Computed values

HSE06 hybrid DFT predicts that a Bi-for-Zn substitution (BiZn) in wurtzite ZnO (N↑ − N↓ equivalent to 1 μB at q = +2 and 0 μB at q = +1) has an ε(+2/+1) − E$_{v}$ of 0.40 eV and an E$_{c}$ − ε(+2/+1) of 2.14 eV. G0W0 from r²SCAN + r²SCAN relaxation energies gives W at an interstitial site (W$_{i}$) in normal spinel Al$_{2}$MgO$_{4}$ (remark: a lower state may be missing; spin-orbit coupling matters here, and is left out; less sure for a partly filled d or f shell; the host's gap may be too narrow; not converged with the cell's size; not checked against measurements) an ε(+1/0) − E$_{v}$ of 6.53 eV, an ε(0/−1) − E$_{v}$ of 7.27 eV and an ε(−1/−2) − E$_{v}$ of 7.68 eV. HSE06 hybrid DFT gives Sc on Si's site next to vanadium (V, which isn't a vacancy) on Si's site in 4H-SiC (P63mc) (on the quasi-cubic site of Si and the quasi-cubic site of Si, net spin 0 μB at charge 0 and 1 μB at charge -1, in a metastable form at charge 0) an ε(0/−1) − E$_{v}$ of 1.58 eV and an E$_{c}$ − ε(0/−1) of 1.56 eV. HSE06 hybrid DFT predicts that Rh on Zr's site in HfZrO4 (P-1) (an ordered alloy) (remark: less sure for a partly filled d or f shell; a charge may not be stable; an unsure finite-size correction; the carriers may be the host's own; the host's gap may be too narrow) has an ε(−3/−5) − E$_{v}$ of 5.37 eV and an E$_{c}$ − ε(−3/−5) of 0.08 eV. r2SCAN meta-GGA gives an isolated Co atom dissolved in a-SiOC (9% C, no H) (averaged over the lowest-energy site in each cell) (remark: not checked against measurements; the glass is a bond-switching model) an ε(+2/+1) − E$_{v}$ of 1.33 eV, an ε(+1/0) − E$_{v}$ of 2.37 eV and an ε(0/−1) − E$_{v}$ of 3.65 eV. r²SCAN+rVV10 with HSE06 band edges + a hydrogenic model with r²SCAN's band mass gives a Mg-for-Sb substitution (MgSb) in BiSbTe$_{3}$ (P2/m, monoclinic) (atomically ordered alloy) (remark: an unsure finite-size correction; spin-orbit coupling matters here, and is left out; this method missed its lab check) an ε(0/−1) − E$_{v}$ of 0.00 eV and an E$_{c}$ − ε(0/−1) of 0.60 eV. DD-RSH-CAM gives an Ag-for-Ta substitution (AgTa) in ferroelectric TaLiO$_{3}$ (R3c, rhombohedral) (remark: less sure for a partly filled d or f shell) an ε(+3/+1) − E$_{v}$ of 2.20 eV, an E$_{c}$ − ε(+3/+1) of 4.34 eV, an ε(+1/−1) − E$_{v}$ of 2.21 eV, an E$_{c}$ − ε(+1/−1) of 4.33 eV, an ε(−1/−2) − E$_{v}$ of 2.33 eV and an E$_{c}$ − ε(−1/−2) of 4.22 eV. r2SCAN meta-GGA gives As on N's site next to Zn on Ga's site in wurtzite GaN (P63mc) (in its lowest form at each charge) (remark: the spin is unsure; not checked against measurements) an ε(+1/0) − E$_{v}$ of 0.19 eV, a pressure coefficient of ε(+1/0) − E$_{V}$ of 2 meV/GPa and a pressure coefficient of the depth of the (+1/0) charge transition level below the conduction band edge of 34 meV/GPa. r²SCAN with HSE06 band edges gives a Si-for-As substitution (SiAs) in luzonite-type AlGa$_{3}$As$_{4}$ (atomically ordered alloy) (remark: may be too deep; only probably shallow; this method missed its lab check) an ε(0/−1) − E$_{v}$ of 0.11 eV and an E$_{c}$ − ε(0/−1) of 1.56 eV. r²SCAN+rVV10 gives intralayer interstitial B in free-standing monolayer HfS$_{2}$ (1T phase) (remark: the same atoms are lower as another defect; such values missed their lab check) an ε(+2/+1) − E$_{v}$ of 0.44 eV, an E$_{c}$ − ε(+2/+1) of 1.19 eV and a (+2/+1) transition level referenced to vacuum of -6.27 eV. G0W0 from r²SCAN + r²SCAN relaxation energies predicts that a S-for-O substitution (SO) in zircon-type ZrSiO$_{4}$ (remark: an unsure finite-size correction; the host's gap may be too narrow; not converged with the cell's size; not checked against measurements) has an ε(+4/+2) − E$_{v}$ of 1.45 eV. r²SCAN+rVV10 on r²SCAN geometries predicts that amorphous BN (sp²-bonded) containing one interstitial Sb atom (averaged over the lowest-energy site in each cell) (remark: not checked against measurements; the glass is a bond-switching model; inside a band) has an ε(+3/+2) − E$_{v}$ of -0.46 eV. dielectric-dependent range-separated hybrid r²SCAN gives Si substitutional at the Se site of freestanding single-layer 1T-ZrSe$_{2}$ (remark: depends on the cell's size; such values missed their lab check) an ε(0/−2) − E$_{v}$ of 1.30 eV, an E$_{c}$ − ε(0/−2) of 0.52 eV and a (0/-2) transition level referenced to vacuum of -5.20 eV. dielectric-dependent range-separated hybrid r²SCAN predicts that substitutional nitrogen on the sulfur sublattice of a suspended 2H-MoS$_{2}$ monolayer at 2% compressive biaxial strain (remark: a charge is only barely stable; such values missed their lab check) has an ε(+1/0) − E$_{v}$ of 0.10 eV, an E$_{c}$ − ε(+1/0) of 2.91 eV and a (+1/0) transition level referenced to vacuum of -6.47 eV. r²SCAN+rVV10 gives vanadium on Mo's site beside O on Te's site in free-standing monolayer 2H-MoTe2 (remark: such values missed their lab check) an ε(0/−1) − E$_{v}$ of 0.52 eV, an E$_{c}$ − ε(0/−1) of 0.65 eV, a (0/-1) transition level referenced to vacuum of -4.56 eV, an ε(−1/−2) − E$_{v}$ of 1.78 eV, an E$_{c}$ − ε(−1/−2) of -0.61 eV and a (-1/-2) transition level referenced to vacuum of -3.29 eV. PBEsol on r²SCAN geometries gives interstitially incorporated Sb in amorphous AlN (averaged over the lowest-energy site in each cell) (remark: not checked against measurements; a learned potential made the glass; charge or spin leaves the guest in some cells) an ε(+1/0) − E$_{v}$ of 1.92 eV and an ε(0/−1) − E$_{v}$ of 1.97 eV.